Y3HgTe2 in Immm was studied in PBEsol with the coupling to phonons, where its γ equals 7.86 mJ/(mol K²).
Within r2SCAN+rVV10, Tb10In3Bi3 in P-62m is found to have a mean atomic volume of 29 Å^3/atom.
Ba4BiSbO in I4mm was studied in r2SCAN+rVV10, where its heat of formation equals -1.8 eV per atom.
Within phonons alone in r2SCAN, at 300 K, ScNiCu in Pnma is found to have a mean free path of conduction electrons at 300 K with the r2SCAN meta-GGA of 6.0 nm.